Computed values

[r2SCAN meta-GGA] ZrTi₄N₅ in No. 87, +2% biaxial strain in the (001) plane: a = 6.963 Å, c lattice constant = 4.298 Å, volumetric mass density = 5.622 g/cc, mean nearest-neighbor separation = 2.121 Å, minimum first-shell coordination distance d_min of Ti = 2.115 Å, maximum first-shell Ti–neighbour separation r_max = 2.240 Å
[PBE+D3(BJ)] AlAsS₂Se₂ in No. 81: a = 6.097 Å, c lattice constant = 8.394 Å, volumetric mass density = 3.448 g/cc, mean nearest-neighbor separation = 2.288 Å, minimum first-shell coordination distance d_min of Al = 2.277 Å, maximum first-shell Al–neighbour separation r_max = 2.416 Å
[r2SCAN meta-GGA] AgPt₃Au₂ in No. 5: a = 4.922 Å, unit cell dimension b = 8.566 Å, c lattice constant = 4.858 Å, volumetric mass density = 18.49 g/cc, mean nearest-neighbor separation = 2.790 Å, angle between the a and c axes of the conventional cell = 107.6 °
[GGA-PBEsol] Cu₂AsBr in No. 156, +3% uniaxial strain along [11-20]: a = 3.524 Å, c lattice constant = 7.232 Å, volumetric mass density = 5.872 g/cc, mean nearest-neighbor separation = 2.328 Å, minimum first-shell coordination distance d_min of Cu = 2.251 Å, maximum first-shell Cu–neighbour separation r_max = 2.479 Å
[r2SCAN meta-GGA] Nb₂CSi in No. 166: a = 3.206 Å, c lattice constant = 19.13 Å, volumetric mass density = 6.610 g/cc, mean nearest-neighbor separation = 2.327 Å
[GGA-PBEsol] CsKMgSe2 in P-4m2: a = 4.839 Å, c lattice constant = 7.144 Å, volumetric mass density = 3.516 g/cc, mean nearest-neighbor separation = 2.976 Å
[GGA-PBEsol] TaW₃Si₃Ge in No. 25, -1.6% biaxial strain in the (100) plane: a = 2.782 Å, unit cell dimension b = 4.766 Å, c lattice constant = 8.905 Å, volumetric mass density = 12.51 g/cc, mean nearest-neighbor separation = 2.590 Å, minimum first-shell coordination distance d_min of Ta = 2.650 Å
[GGA-PBE] Si₅Ge₃Sn₂ in No. 160, +1.5% biaxial strain in the (0001) plane: a = 4.142 Å, c lattice constant = 50.07 Å, volumetric mass density = 3.990 g/cc, mean nearest-neighbor separation = 2.472 Å, minimum first-shell coordination distance d_min of Sn = 2.599 Å, maximum first-shell Sn–neighbour separation r_max = 2.628 Å